Computed values

Calculations on WHfTiS6 (P312, trigonal) with HSE yield a calculated energy gap of 0.00 eV.
With GGA-PBEsol, we obtain for a B substitutional on C (B_C) (site 2 of 7) in TiHf5NbC7 (Cm, monoclinic) (1-in-21 replacement) a DOS near E_F (about ±0.4 eV) of 0.196 states/eV per atom.
Calculations on the neutral Sr self-interstitial (Sr_i) in SrRh6Sn3As (P-6m2, hexagonal) (33-site supercell, all Δμ = 0 relative to the elemental phases) with MS0 (remark: doubtful: it includes the strain energy of another functional's geometry) yield an E_form of 5.11 eV.
With HSE, we obtain for a S substitutional on O (S_O) in Li5AuO4 (C2/m, monoclinic) (1-in-16 replacement) a lattice constant a of 4.747 angstrom, a unit-cell parameter b of 9.624 angstrom, a cell parameter along the c axis of 4.746 angstrom, a doped-site bond distance d_avg, averaged over the 6 nearest neighbours of 2.276 angstrom and a change in average atomic volume of 4.961 %.
With GGA-PBEsol, we obtain for a neutral Rb vacancy in Cs2RbGaF6 (Fm-3m) (40-atom cell) a total spin moment per cell of 1 Bohr magnetons and a highest spin moment of any atom of 0.077 Bohr magnetons.
Calculations on Li2TeF6 (P-31m, trigonal) with LDA yield a mean high-frequency relative permittivity of 2.747, an orientationally averaged refractive index in the long-wavelength limit of 1.657 and a birefringence (n_e − n_o) of 0.004.
Calculations on V7Mo2(100) (C2/m, monoclinic) (4.5 Å thick layer) with GGA-PBEsol yield a specific surface energy of 3.09 J m⁻².
With r²SCAN, we obtain for As substituting for P in Sn3PO4F3 (R3) (1 in 4) (remark: doubtful) a substitution energy E_sub of 3.97 eV.